Calculated properties

According to r2SCAN, Na<sub>2</sub>NiH<sub>5</sub> (P4/nmm) has a net moment of 0.00 μB/atom.

At the r2SCAN level, CuAu-ordered GaAlAs<sub>2</sub> (P-4m2) shows a net moment of 0.00 μB/atom.